DFT results

Formula & Space group & System & Theory & Remark & Result \\
\hline
zirconium orthosilicate & I4$_1$/amd & La–N defect pair (La$_{Zr}$–N$_{O}$), lowest-energy configuration for each charge state & DD-r2SCAN & the pair may not be bound; the supercell may bias an open shell's anisotropy; not checked against measurements & P$_{min}$ (q = -1, E$_F$ at VBM), lowest principal value of the elastic dipole tensor P$_{ij}$ (P > 0 for expansion) 27.0 eV; elastic dipole P$_{mid}$ (intermediate eigenvalue, positive for outward expansion of the crystal), charge -1, E$_F$ = VBM 29.7 eV; P$_1$ in the -1 charge state for E$_F$ = E$_v$ (elastic dipole principal values ordered P$_1$ ≥ P$_2$ ≥ P$_3$, positive for dilatation of the crystal) 32.1 eV \\
cubic diamond (carbon) & - & As–Be defect pair (As$_{C}$–Be$_{C}$), lowest-energy configuration for each charge state & DFT-r2SCAN & - & P$_{min}$ (q = -1, E$_F$ at VBM), lowest principal value of the elastic dipole tensor P$_{ij}$ (P > 0 for expansion) 35.7 eV; elastic dipole P$_{mid}$ (intermediate eigenvalue, positive for outward expansion of the crystal), charge -1, E$_F$ = VBM 41.7 eV; P$_1$ in the -1 charge state for E$_F$ = E$_v$ (elastic dipole principal values ordered P$_1$ ≥ P$_2$ ≥ P$_3$, positive for dilatation of the crystal) 41.7 eV \\
α-aluminium oxide & R$\bar{3}$c & La–O defect pair (La$_{Al}$–O$_{i}$), lowest-energy configuration for each charge state & DD-r2SCAN & not checked against measurements & P$_{min}$ (q = -2, E$_F$ at VBM), lowest principal value of the elastic dipole tensor P$_{ij}$ (P > 0 for expansion) 23.0 eV; elastic dipole P$_{mid}$ (intermediate eigenvalue, positive for outward expansion of the crystal), charge -2, E$_F$ = VBM 61.4 eV; P$_1$ in the -2 charge state for E$_F$ = E$_v$ (elastic dipole principal values ordered P$_1$ ≥ P$_2$ ≥ P$_3$, positive for dilatation of the crystal) 66.4 eV \\
wurtzite beryllia & - & F–vacancy defect pair (F$_{O}$–V$_{O}$), lowest-energy configuration for each charge state & DD-r2SCAN & not checked against measurements & P$_{min}$ (q = +1, E$_F$ at VBM), lowest principal value of the elastic dipole tensor P$_{ij}$ (P > 0 for expansion) -3.0 eV; elastic dipole P$_{mid}$ (intermediate eigenvalue, positive for outward expansion of the crystal), charge +1, E$_F$ = VBM -1.8 eV; P$_1$ in the +1 charge state for E$_F$ = E$_v$ (elastic dipole principal values ordered P$_1$ ≥ P$_2$ ≥ P$_3$, positive for dilatation of the crystal) 5.5 eV \\